rhombohedral perovskite LaAlO$_3$, La-site Ca, total magnetization (μB): 1 for q = 0, 0 for q = -1 by DD-r2SCAN (remark: from an extrapolated curve; such barriers missed their lab check, and real ones can be far lower) -> classical activation energy for hole capture at charge -1, from the CC diagram 0.02 eV, Marcus-theory energy barrier to hole capture, initial charge -1 0.04 eV
4H-SiC, complex of a Si vacancy and F at an interstitial site, Si_k site, net magnetic moment 1 μB when the charge is -2 and 0 μB when it is -3 by HISS (remark: such barriers missed their lab check, and real ones can be far lower) -> classical electron-capture energy barrier from the crossing of the configuration-coordinate curves, initial charge -2 0.01 eV, activation barrier for capture of an electron at charge -2, Marcus model 0.01 eV
cubic In$_2$O$_3$, O-site Br, total magnetization (μB): 0 for q = +3, 1 for q = +2 by HSE (remark: the host also self-traps holes; such barriers missed their lab check, and real ones can be far lower) -> classical activation energy for hole capture at charge +2, from the CC diagram 0.39 eV
A-La$_2$O$_3$, La-site Ti, total magnetization (μB): 0 for q = +1, 1 for q = 0 by HSE (remark: from an extrapolated curve; such barriers missed their lab check, and real ones can be far lower) -> classical electron-capture energy barrier from the crossing of the configuration-coordinate curves, initial charge +1 0.01 eV, activation barrier for capture of an electron at charge +1, Marcus model 0.02 eV
C-type Y$_2$O$_3$, Y-site Si, 6-coordinate Y site, mean Y–O bond length 2.28 Å, spin-only moments 1 μB (charge 0) and 0 μB (charge -1), charge 0 in a higher-lying local minimum by DD-r2SCAN (remark: it has rearranged away from the named sites; one charge is never the lowest (negative U); the host also self-traps holes; such barriers missed their lab check, and real ones can be far lower) -> classical activation energy for hole capture at charge -1, from the CC diagram 1.96 eV, Marcus-theory energy barrier to hole capture, initial charge -1 1.57 eV
β-Ga2O3 (C2/m), Nb on Ga's site, on the Ga site with 6 O neighbours at a mean 2.00 Å, net spin 0 μB at charge +2 and 1 μB at charge +1 by HSE (remark: the host also self-traps holes; such barriers missed their lab check, and real ones can be far lower) -> classical activation energy for hole capture at charge +1, from the CC diagram 1.09 eV, Marcus-theory energy barrier to hole capture, initial charge +1 0.92 eV
monoclinic ZrO$_2$, Zr-site Tc, total magnetization (μB): 1 for q = +2, 2 for q = +1 by r²SCAN (remark: the host also self-traps holes; such barriers missed their lab check, and real ones can be far lower) -> classical activation energy for hole capture at charge +1, from the CC diagram 0.00 eV, Marcus-theory energy barrier to hole capture, initial charge +1 0.00 eV
HfZrO4 (Pc), La on Hf's site, net spin 1 μB at charge 0 and 0 μB at charge -1 by HISS (remark: the same atoms are lower as another defect; such barriers missed their lab check, and real ones can be far lower) -> classical electron-capture energy barrier from the crossing of the configuration-coordinate curves, initial charge 0 2.36 eV
m-HfO$_2$, complex of Hf-site Ti and Li at an interstitial site, total magnetization (μB): 0 for q = +1, 1 for q = 0 by HISS (remark: the host also self-traps holes; such barriers missed their lab check, and real ones can be far lower) -> classical activation energy for hole capture at charge 0, from the CC diagram 1.88 eV, Marcus-theory energy barrier to hole capture, initial charge 0 1.17 eV
rutile TiO$_2$ (P4$_2$/mnm), Ti-site Re, total magnetization (μB): 3 for q = 0, 4 for q = -1 by HSE (remark: the spin is unsure; depends on the cell's size; the host also self-traps holes; from an extrapolated curve; such barriers missed their lab check, and real ones can be far lower) -> classical activation energy for hole capture at charge -1, from the CC diagram 1.52 eV, Marcus-theory energy barrier to hole capture, initial charge -1 1.58 eV
tetragonal SrTiO3 (I4/mcm), Mn on Ti's site, net spin 3 μB at charge 0 and 4 μB at charge -1 by HSE (remark: the carrier changes its orbital on the way; depends on the cell's size; may include a distortion of the host itself; from an extrapolated curve; such barriers missed their lab check, and real ones can be far lower) -> classical electron-capture energy barrier from the crossing of the configuration-coordinate curves, initial charge 0 0.01 eV
cubic ZnS, S-site P, total magnetization (μB): 1 for q = 0, 0 for q = -1 by HSE (remark: such barriers missed their lab check, and real ones can be far lower) -> classical electron-capture energy barrier from the crossing of the configuration-coordinate curves, initial charge 0 1.38 eV, activation barrier for capture of an electron at charge 0, Marcus model 2.35 eV, Marcus-theory energy barrier to hole capture, initial charge -1 0.08 eV
InGaZnO$_4$ (P2/m), complex of O-site N and In-site Sn, cation-ordered, In site with 6 O neighbours (mean 2.19 Å) and O site with 3 In + 1 Zn neighbours (mean 2.12 Å), moment 2 μB in charge state +2 and 1 μB in charge state +1, metastable configuration at charge +1 by r²SCAN (remark: one charge is never the lowest (negative U); the pair isn't bound at some charges; one charge would lose its carrier to a band; from an extrapolated curve; such barriers missed their lab check, and real ones can be far lower) -> classical electron-capture energy barrier from the crossing of the configuration-coordinate curves, initial charge +2 0.68 eV, activation barrier for capture of an electron at charge +2, Marcus model 0.98 eV, classical activation energy for hole capture at charge +1, from the CC diagram 0.38 eV, Marcus-theory energy barrier to hole capture, initial charge +1 0.39 eV
wurtzite GaN (P6$_3$mc), complex of N-site P and a Ga vacancy, total magnetization (μB): 1 for q = -2, 0 for q = -3 by r²SCAN (remark: the same atoms are lower as another defect; one charge would lose its carrier to a band; such barriers missed their lab check, and real ones can be far lower) -> classical electron-capture energy barrier from the crossing of the configuration-coordinate curves, initial charge -2 0.14 eV, activation barrier for capture of an electron at charge -2, Marcus model 0.14 eV, Marcus-theory energy barrier to hole capture, initial charge -3 2.46 eV
α-Al$_2$O$_3$, Ni at an interstitial site, total magnetization (μB): 1 for q = -1, 0 for q = -2 by HISS (remark: one charge is never the lowest (negative U); one vibration describes it poorly; such barriers missed their lab check, and real ones can be far lower) -> classical electron-capture energy barrier from the crossing of the configuration-coordinate curves, initial charge -1 0.05 eV, activation barrier for capture of an electron at charge -1, Marcus model 0.01 eV
beta-Si$_3$N$_4$, complex of Si-site C and Si-site Ti, net magnetization 0 μB (q = -2), 1 μB (q = -3), metastable geometry for q = -2 by HSE (remark: it has rearranged away from the named sites; such barriers missed their lab check, and real ones can be far lower) -> classical electron-capture energy barrier from the crossing of the configuration-coordinate curves, initial charge -2 0.12 eV, activation barrier for capture of an electron at charge -2, Marcus model 0.12 eV
diamond cubic Si, complex of a substitutional As atom and a substitutional Sb atom, total magnetization (μB): 1 for q = +1, 0 for q = 0 by DD-r2SCAN (remark: it has rearranged away from the named sites; the pair isn't bound at some charges; one vibration describes it poorly; from an extrapolated curve; such barriers missed their lab check, and real ones can be far lower) -> classical electron-capture energy barrier from the crossing of the configuration-coordinate curves, initial charge +1 0.01 eV, classical activation energy for hole capture at charge 0, from the CC diagram 0.02 eV
ZrSiO4 (I41/amd), N on O's site, net spin 1 μB at charge 0 and 0 μB at charge -1 by HISS (remark: such barriers missed their lab check, and real ones can be far lower) -> classical electron-capture energy barrier from the crossing of the configuration-coordinate curves, initial charge 0 1.73 eV, activation barrier for capture of an electron at charge 0, Marcus model 1.47 eV, classical activation energy for hole capture at charge -1, from the CC diagram 0.66 eV, Marcus-theory energy barrier to hole capture, initial charge -1 0.66 eV
zinc-blende CdTe (F-43m), F on Te's site, net spin 1 μB at charge 0 and 0 μB at charge -1 by DD-r2SCAN (remark: one charge is never the lowest (negative U); it has rearranged away from the named sites; one vibration describes it poorly; from an extrapolated curve; such barriers missed their lab check, and real ones can be far lower) -> classical electron-capture energy barrier from the crossing of the configuration-coordinate curves, initial charge 0 0.00 eV, classical activation energy for hole capture at charge -1, from the CC diagram 0.29 eV
α-quartz SiO$_2$, complex of Si-site C and O-site F, net magnetization 0 μB (q = +1), 1 μB (q = 0), metastable geometry for q = 0 by HISS (remark: such barriers missed their lab check, and real ones can be far lower) -> classical activation energy for hole capture at charge 0, from the CC diagram 1.21 eV, Marcus-theory energy barrier to hole capture, initial charge 0 1.23 eV
w-AlN, complex of N-site C and an Al vacancy, total magnetization (μB): 1 for q = +3, 0 for q = +2 by HISS (remark: it has rearranged away from the named sites; the same atoms are lower as another defect; an unsure charge correction; the carrier changes its orbital on the way; from an extrapolated curve; such barriers missed their lab check, and real ones can be far lower) -> classical activation energy for hole capture at charge +2, from the CC diagram 0.02 eV
zinc-blende GaAs (F$\bar{4}$3m), complex of As-site Si and a Ga vacancy, total magnetization (μB): 0 for q = 0, 1 for q = -1 by HISS (remark: it has rearranged away from the named sites; the same atoms are lower as another defect; one charge is never the lowest (negative U); one vibration describes it poorly; such barriers missed their lab check, and real ones can be far lower) -> classical electron-capture energy barrier from the crossing of the configuration-coordinate curves, initial charge 0 0.39 eV
cubic GaSb, Ga-site Ni, total magnetization (μB): 2 for q = -1, 1 for q = -2 by HSE (remark: from an extrapolated curve; such barriers missed their lab check, and real ones can be far lower) -> classical activation energy for hole capture at charge -2, from the CC diagram 0.51 eV
rutile GeO$_2$, Ge-site Cu, total magnetization (μB): 3 for q = 0, 2 for q = -1 by DD-r2SCAN (remark: such barriers missed their lab check, and real ones can be far lower) -> classical electron-capture energy barrier from the crossing of the configuration-coordinate curves, initial charge 0 1.96 eV